Simulation summary

We ran DFT (r2SCAN) on La₂LuCl₉ [No. 173] and found that its electronic permittivity by r2SCAN is 2.96.